First-principles data

* atomic W on a single HfS₂ sheet (1T polytype, isolated adatom): transition-state theory on HSE06//r2SCAN+rVV10 with r2SCAN+rVV10's prefactor (remark: the same calculation in r2SCAN+rVV10 missed its lab check on barriers) per-path rate constant for hopping in the lowest-barrier direction at 25 °C 9.2e-09 s⁻¹, per-path rate constant for hopping in the lowest-barrier direction at 100 °C 0.00013 s⁻¹, per-path rate constant for hopping in the lowest-barrier direction at 250 °C 6.9 s⁻¹, per-path rate constant for hopping in the lowest-barrier direction at 400 °C 2900 s⁻¹
* initial complex formed between SnCl₂ and HCOOH in the gas phase before protolytic cleavage to Sn(HCOO)Cl and HCl, calculated as a singlet: ωB97X-D3(BJ) tin–chlorine distance for the bond that the reaction cleaves 2.45 Å, Mayer bond order for the tin–chlorine bond that undergoes cleavage in the reaction 0.77, hydrogen–oxygen distance for the bond that the reaction cleaves 1.00 Å, Mayer bond order for the hydrogen–oxygen bond that undergoes cleavage in the reaction 0.86, Sn–O distance (bond formed in the reaction) 2.32 Å, Mayer bond order of the new Sn–O bond made by the reaction 0.29
* Ta(NtBu)(NEt2)3 adsorbed on Mo(110), with half a layer of O in threefold hollows (2×1), molecular adsorption, coverage 0.55 nm⁻²: r2SCAN+rVV10 adsorption-induced deformation energy of the surface 0.79 eV, adsorbate deformation energy 2.59 eV, interaction energy between the deformed adsorbate and the deformed surface -5.63 eV, dispersion component of the adsorption energy from the nonlocal correlation functional -1.77 eV
* electron-impact ion-pair formation from gas-phase InCl₂(OH) giving InCl(OH)⁺ and Cl⁻: ωB97M-V//ωB97X-D3(BJ) (remark: not checked against measurements) thermochemical threshold at 0 K 8.05 eV
* clean monoclinic ZrO₂(1̄11) slab, surface Zr atom (bonded to 8 O; 4.6 Å below the adsorbate-free surface's top heavy atom; one of 2 alike) beside reacted F2 (split into 2 × F (on Zr)), surface coverage 0.75 nm⁻²: HSE06 ΔSCF on r2SCAN+rVV10 geometries (remark: its lab check passed, but had no case like this; other products may be lower; less sure for a transition metal in a compound) ΔE_B(Zr 3d5/2) relative to the substrate line -0.09 eV
* fluorite CaF₂, Hf_Ca: r2SCAN with HSE06 band edges (remark: such peaks were too low in GaN) PL band maximum ħω_max for radiative capture of a VBM hole in charge state +1 5.34 eV
* C in place of one Ni atom 3.4 Å below the ferromagnetic Ni(100) surface, C relaxes off the site: BEEF-vdW on rescaled rev-vdW-DF2 geometries (remark: the same calculation in rev-vdW-DF2 missed its lab check on pure metals) formation energy of substitutional C from gaseous CH₄, yielding 2 H₂(g) and ferromagnetic bulk Ni 3.24 eV, E_seg (vs. equivalent site 5.2 Å deep, negative when this site is preferred) 0.03 eV
* Al-doped, O-deficient anatase TiO₂ (2 Al_Ti + 1 V_O in 8 f.u.), lowest arrangement found, (001) film at -2% biaxial strain, space group P1, the ideal anatase cell's axes a ≤ b, single domain at 0 K and fixed strain: DFT (LDA) (remark: the same calculation in r2SCAN+rVV10 missed its lab check; the anatase cell is partly reconstructed; functionals give different forms of the anatase cell) cross-plane relative permittivity ε_r from the D–E chord between ±1 MV/cm 20.3, field-induced polarization perpendicular to the film at 1 MV/cm 1.71 μC cm⁻², stored energy density at an out-of-plane field of 1 MV/cm 0.85 J/cm³